Computed values

- tetragonal Co1 V7 (space group I4/mmm, no. 139): r²SCAN avg. Bader charge (V) 0.19 e, avg. Bader charge (Co) -1.32 e
- SrCrO4 (space group P21/c): r²SCAN avg. Bader charge (Sr) 1.70 e, avg. Bader charge (Cr) 2.19 e, avg. Bader charge (O) -0.97 e
- orthorhombic Cu3 Si1 Y2 (space group Fmmm, no. 69): r²SCAN avg. Bader charge (Y) 1.72 e, avg. Bader charge (Cu) -0.80 e, avg. Bader charge (Si) -1.05 e
- triclinic C24H26Cd2N4O10 (space group P-1, no. 2): r²SCAN+rVV10 avg. Bader charge (N) -1.35 e, avg. Bader charge (H) 0.18 e, avg. Bader charge (Cd) 1.36 e, avg. Bader charge (C) 0.44 e, avg. Bader charge (O) -1.26 e
- triclinic C8H16CuN8Ni (space group P-1, no. 2): r²SCAN+rVV10 avg. Bader charge (Cu) 1.09 e, avg. Bader charge (Ni) 0.76 e, avg. Bader charge (C) 0.58 e, avg. Bader charge (N) -1.28 e, avg. Bader charge (H) 0.24 e
- orthorhombic Ga10 O19 Si2 (space group Cmc2_1, no. 36): r²SCAN avg. Bader charge (Ga) 2.00 e, avg. Bader charge (Si) 3.31 e, avg. Bader charge (O) -1.40 e
- Sr3Au4Zn2 (space group C2/m): r²SCAN avg. Bader charge (Sr) 1.41 e, avg. Bader charge (Au) -1.10 e, avg. Bader charge (Zn) 0.09 e
- cubic Cu1 Zn7 (space group Fm-3m, no. 225): r²SCAN avg. Bader charge (Cu) -0.16 e, avg. Bader charge (Zn) 0.02 e
- orthorhombic Ge6 La1 Mn6 (space group Amm2, no. 38): r²SCAN avg. Bader charge (La) 1.38 e, avg. Bader charge (Mn) 0.44 e, avg. Bader charge (Ge) -0.67 e
- monoclinic In2 Pd1 Pt2 (space group C2/c, no. 15): r²SCAN avg. Bader charge (Pd) -0.33 e, avg. Bader charge (Pt) -0.71 e, avg. Bader charge (In) 0.87 e
- RbKSiTeS2 (space group C2/m): r²SCAN+rVV10 avg. Bader charge (Rb) 0.81 e, avg. Bader charge (K) 0.83 e, avg. Bader charge (Si) 2.24 e, avg. Bader charge (Te) -1.00 e, avg. Bader charge (S) -1.44 e
- hexagonal Al1 Cu1 Tm1 (space group P-62m, no. 189): r²SCAN avg. Bader charge (Tm) 1.48 e, avg. Bader charge (Cu) -1.89 e, avg. Bader charge (Al) 0.41 e
- tetragonal Sn3 Te1 (space group P4/mmm, no. 123): r²SCAN+rVV10 avg. Bader charge (Sn) 0.21 e, avg. Bader charge (Te) -0.64 e
- tetragonal Ca2 Pd1 Rh3 Sn4 (space group P-4m2, no. 115): r²SCAN avg. Bader charge (Ca) 1.46 e, avg. Bader charge (Rh) -1.06 e, avg. Bader charge (Pd) -0.73 e, avg. Bader charge (Sn) 0.25 e
- tetragonal Ca1 Ni2 Sc2 (space group P4/mbm, no. 127): r²SCAN avg. Bader charge (Ca) 1.11 e, avg. Bader charge (Sc) 1.35 e, avg. Bader charge (Ni) -1.91 e
- rhombohedral iron tribromide (space group R-3, no. 148): r²SCAN+U+rVV10 avg. Bader charge (Fe) 1.47 e, avg. Bader charge (Br) -0.49 e
- monoclinic Cs1 F4 O10 P3 Ti2 (space group P2/c, no. 13): r²SCAN avg. Bader charge (Cs) 0.96 e, avg. Bader charge (Ti) 2.50 e, avg. Bader charge (P) 3.92 e, avg. Bader charge (O) -1.47 e, avg. Bader charge (F) -0.76 e
- tetragonal Ga1 Ir1 Nb1 Rh1 (space group I-4m2, no. 119): r²SCAN avg. Bader charge (Nb) 1.47 e, avg. Bader charge (Rh) -0.66 e, avg. Bader charge (Ir) -1.18 e, avg. Bader charge (Ga) 0.37 e
- orthorhombic Al6 Fe6 Sc1 (space group Immm, no. 71): r²SCAN avg. Bader charge (Sc) 1.52 e, avg. Bader charge (Fe) -1.31 e, avg. Bader charge (Al) 1.05 e
- orthorhombic Ni1 Si1 Y1 (space group Pnma, no. 62): r²SCAN avg. Bader charge (Y) 1.66 e, avg. Bader charge (Ni) -0.80 e, avg. Bader charge (Si) -0.86 e
- MgMnF4 (space group Cm): r²SCAN+U avg. Bader charge (Mg) 1.80 e, avg. Bader charge (Mn) 1.66 e, avg. Bader charge (F) -0.87 e
- rhombohedral Mo1 S1 Se9 Ta4 (space group R3m, no. 160): r²SCAN+rVV10 avg. Bader charge (Ta) 1.66 e, avg. Bader charge (Mo) 1.10 e, avg. Bader charge (Se) -0.75 e, avg. Bader charge (S) -0.98 e
- orthorhombic diammonium sulfate (space group Pna2_1, no. 33): r²SCAN+rVV10 avg. Bader charge (N) -1.19 e, avg. Bader charge (H) 0.51 e, avg. Bader charge (S) 4.04 e, avg. Bader charge (O) -1.43 e
- monoclinic Ca5 N6 Si2 (space group C2/c, no. 15): r²SCAN avg. Bader charge (Ca) 1.47 e, avg. Bader charge (Si) 3.09 e, avg. Bader charge (N) -2.26 e
- monoclinic Ir2 Ni3 Rh3 (space group C2/m, no. 12): r²SCAN avg. Bader charge (Ni) 0.23 e, avg. Bader charge (Rh) -0.06 e, avg. Bader charge (Ir) -0.25 e
- γ-ammonium silicofluoride: r²SCAN+rVV10 avg. Bader charge (N) -1.13 e, avg. Bader charge (H) 0.51 e, avg. Bader charge (Si) 3.41 e, avg. Bader charge (F) -0.87 e
- orthorhombic Ga3 Ge1 Zr4 (space group Pmm2, no. 25): r²SCAN avg. Bader charge (Zr) 1.35 e, avg. Bader charge (Ga) -1.28 e, avg. Bader charge (Ge) -1.55 e
- monoclinic Cu1 Ge1 P3 Si1 (space group Cm, no. 8): r²SCAN avg. Bader charge (Cu) 0.27 e, avg. Bader charge (Ge) 0.74 e, avg. Bader charge (Si) 2.03 e, avg. Bader charge (P) -1.01 e
- rhombohedral In2 Mg3 Pd2 (space group R-3m, no. 166): r²SCAN avg. Bader charge (Mg) 1.53 e, avg. Bader charge (Pd) -1.97 e, avg. Bader charge (In) -0.33 e
- tetragonal Rh1 Sc1 Ti1 (space group P4/nmm, no. 129): r²SCAN avg. Bader charge (Sc) 1.09 e, avg. Bader charge (Ti) 0.88 e, avg. Bader charge (Rh) -1.85 e
- C4H9CdCl3N2O (space group P21/c): r²SCAN+rVV10 avg. Bader charge (N) -1.35 e, avg. Bader charge (H) 0.32 e, avg. Bader charge (Cd) 1.24 e, avg. Bader charge (C) 0.48 e, avg. Bader charge (O) -1.23 e, avg. Bader charge (Cl) -0.69 e
- hexagonal In2 Ir1 La3 Mg3 (space group P-62m, no. 189): r²SCAN avg. Bader charge (La) 1.25 e, avg. Bader charge (Mg) 1.30 e, avg. Bader charge (Ir) -3.41 e, avg. Bader charge (In) -2.12 e